With HSE06-D3(BJ)//r2SCAN+rVV10, we obtain for the etch step HF(g) → F (on 1 Hf) + H (on 1 O), with the surface's H-O formed, and O-H parted (HF splitting its H-F bond, starting over Hf and O) on hydroxylated monoclinic HfO2(-111), with 2.3 terminal OH and 2.3 bridging OH per nm² (1.31 nm² cell) (remark: not checked against measurements) a reaction energy (from the separated reactants to the product) of -1.64 eV.
Calculations on a defect pair of a H interstitial defect and a substitutional As atom in alpha-Ge (at the measured lattice, charge 0, C3v symmetry, local vibrational mode: the highest of 2, mainly a stretch of Ge-H) with r2SCAN (remark: the cell may be too small) yield an anharmonic fundamental wavenumber (along this mode alone) of 1680 cm-1, an anharmonic first-overtone wavenumber of 3273 cm-1, an anharmonic fundamental wavenumber (with D in place of H) of 1212 cm-1, an anharmonic H/D wavenumber ratio of 1.386 and an anharmonic change of the wavenumber (from the harmonic one) of -5.1 %.
Calculations on a Zn atom (bonded to 4 O; 3.32 Å from the defect) at an O vacancy (charge +2; the missing O was bonded to 1 Ga and 3 Zn; nearest metals Zn at 2.3 Å, Zn at 2.8 Å, Zn at 3.3 Å, Zn at 3.3 Å and Zn at 3.6 Å) in amorphous ternary oxide containing gallium and zinc in a mole ratio of 1 to 2 with HSE06 on r2SCAN geometries (remark: such values missed their lab check; a learned potential made the glass; includes a lasting rearrangement of the glass) yield a quadrupole coupling C_Q of ⁶⁷Zn of 21.6 MHz.
With HSE06, we obtain for N on O's site near the interface of amorphous Al2O3 on amorphous InGaZnO4 (2.5 Å into the amorphous InGaZnO4 from interface 1) (remark: one site in one model; one charge is only metastable; the glass itself may hold the carrier; includes a wider rearrangement of the stack; its depth differs with its charge; this method missed its lab check) a transition level above valence band of amorphous InGaZnO4 (+4/+3) of 3.43 eV.
Calculations on an In atom (bonded to 6 O; 2.13 Å from the defect) at an O vacancy with one H 4.2 Å away (charge -1; as H on metal; the missing O was bonded to 4 Zn; the metals nearest to the vacant site are Zn at 1.5 Å, Zn at 1.7 Å, In at 2.1 Å, Zn at 2.7 Å and Zn at 3.3 Å) in amorphous In-Ga-Zn oxide (In:Ga:Zn = 1:1:4) with r2SCAN (remark: such values missed their lab check, which had only other elements; a learned potential made the glass; it may ionize in a larger cell; metals trap two of the electrons, and in HSE06 such forms are almost never as stable as charge +1) yield a quadrupole coupling C_Q of ¹¹⁵In of 287 MHz and a field-gradient asymmetry η of 0.80.
Calculations on a defect pair of Mn replacing Ga and F replacing N in alpha-GaN (charge +2, Cs symmetry, atom: the defect's F, with 3 Ga and 1 Mn as neighbours) with PBEsol at r2SCAN's lattice yield a single-atom (Einstein) wavenumber (stiffest axis, with all other atoms held) of 234 cm-1.
Calculations on gaseous FNO (name: nitrosyl fluoride) with binary-encounter-Bethe (BEB) theory on G0W0 levels//ωB97X-D3(BJ) (remark: not checked against measurements) yield a total electron-impact ionization cross section at 15 eV of 0.0797 Å², a total electron-impact ionization cross section at 20 eV of 0.570 Å², a total electron-impact ionization cross section at 30 eV of 1.84 Å², a total electron-impact ionization cross section at 50 eV of 3.27 Å², a total electron-impact ionization cross section at 70 eV of 3.88 Å² and a total electron-impact ionization cross section at 100 eV of 4.16 Å².
Calculations on Si–Co–Si-terminated CoSi₂(111) dosed from the pristine state to 16.4 adsorbed O per nm² (A = 1.10 nm² per surface cell) with r2SCAN+rVV10 (remark: a rebuilt layer, which a real surface needn't reach; the slab may be too thin) yield a mean Bader charge before the modification (surface Si bonded to 1 O of the added atoms) of 0.57 e, a mean Bader charge after the modification (surface Si bonded to 1 O of the added atoms) of 1.26 e, a mean length of the intact back bonds to Co before the modification (surface Si bonded to 1 O of the added atoms) of 2.302 Å and a mean length of the intact back bonds to Co after the modification (surface Si bonded to 1 O of the added atoms) of 2.311 Å.
With r2SCAN, we obtain for an O atom (bonded to 3 In and 1 Zn; 2.99 Å from the defect) at an O vacancy (charge 0; the missing O was bonded to 3 In and 1 Zn; nearest metals In at 2.0 Å, In at 2.1 Å, In at 2.5 Å, Zn at 2.8 Å and In at 3.0 Å) in amorphous In-Zn oxide (In:Zn = 2:1) (remark: such values missed their lab check; a learned potential made the glass; it may ionize in a larger cell) a quadrupole coupling C_Q of ¹⁷O of 1.36 MHz and a field-gradient asymmetry η of 0.84.
Calculations on a (210)-oriented surface of cubic TiC in Fm3̄m (15.5 Å thick slab, stepped cleavage, 4.33 × 9.68 Å surface cell, C atom 0.11 Å below the topmost atom on one of the two surfaces) with r2SCAN (remark: may depend on the slab's thickness) yield a Bader charge of -0.94 e and a shortest C-C distance of 1.371 Å.
With PBEsol, we obtain for the band of the C-H stretch of CH3 bonded to N (mixed with the symmetric C-H stretch of CH3 bonded to N; the lower in wavenumber of 2 such; one mode per cell) at the reacting site before the step N-Hf(NH2)(NMe2)2* + NH3 → N-Hf(NH2)2(NMe2)* + HNMe2 (earlier: Hf(NMe2)4 binds at N-H and loses NMe2 as HNMe2, then NH3 replaces the grafted group's NMe2 with NH2, releasing HNMe2) on β-Si₃N₄(0001) with 6.0 NH₂/nm² and 6.0 NH/nm² (A_cell = 1.5 nm²) (remark: not checked against measurements; rough, from few k-points) an infrared intensity (per cell, summed over both in-plane directions) of 34 km/mol.
With harmonic transition-state theory on rev-vdW-DF2, we obtain for the reaction Ti(N(CH3)2)2Cl2* + H* → Ti(N(CH3)2)2Cl* + HCl* on Al-terminated γ-TiAl(110) precovered with 6.6 H per nm² (lateral cell area: 1.37 nm²) (remark: this method missed its lab check on clean surfaces' barriers; the layer rearranges into a lower form than its reference; the layer has a lower arrangement that the search missed; only an estimate, as no saddle converged; may be too fast, as any rise to the separated fragments isn't counted) a log10 of the forward rate constant in s⁻¹ (200 °C, per site at unit coverages) of -7.8, a log10 of the forward rate constant in s⁻¹ (300 °C, per site at unit coverages) of -4.1 and a log10 of the forward rate constant in s⁻¹ (400 °C, per site at unit coverages) of -1.4.
Calculations on a surface Al atom (bonded to 5 O, and to S of the adsorbate; 1.6 Å below the adsorbate-free surface's top heavy atom) beside intact adsorbed EtSH on hydroxylated α-Al2O3(1-102), with 4.1 terminal OH and 4.1 bridging OH per nm² (coverage 0.82 per nm²) with r2SCAN+rVV10 (remark: at best metastable, as a reacted form is lower) yield a shortest bond length Al-O of 1.78 Å, a longest bond length Al-O of 2.00 Å and a bond length Al-S (to the adsorbate) of 2.44 Å.
Calculations on interstitial Si near the interface of HfO2/SiO2 on Si(001) (2.6 Å into the amorphous SiO2 from interface 1, the upper (001) face of Si against SiO2, bonded to 2 O at charge +2, bonded to 1 O + 2 Si at charge -2) with TASK (remark: one site in one model; includes a wider rearrangement of the stack; the defect moves or rebonds away from this site; not converged with the cell's size; the same calculation in HSE06 missed its lab check) yield an effective correlation energy U (charge -1) of -0.90 eV.
With PBEsol, we obtain for the band of the O-H stretch of weakly hydrogen-bonded OH bonded to Si (the lower in wavenumber of 2 such; 2 modes per cell) at the reacting site before the step O-H* + HfBr4 → O-HfBr3* + HBr on OH-terminated α-cristobalite SiO₂(101) with 4.9 single Si-OH groups per nm² (A_cell = 1.6 nm²) (remark: not checked against measurements) an infrared intensity (per cell, field normal to the surface) of 30 km/mol.
Calculations on Co replacing Ga in monoclinic InGaZnO₄ in P2/m (Ga and Zn ordered in rows, charge -1, spin 3/2, about Cs symmetry, nucleus: O with 2 Zn at 1.94 Å, 1 Co at 2.00 Å and 1 Ga at 2.01 Å, 2.0 Å from the atom with the most spin) with HSE06 yield a principal ¹⁷O hyperfine value (smallest in size) of -9.32 MHz, a principal ¹⁷O hyperfine value (middle in size) of -11.4 MHz, a principal ¹⁷O hyperfine value (largest in size) of -17.7 MHz and a core-polarization part of the isotropic ¹⁷O hyperfine coupling of 2.14 MHz.